Computed values

Compound  Space group  System  Functional  Average Cu 2p3/2 screening shift [eV]
YMgCu4  F-43m  element: Cu  r2SCAN  -0.06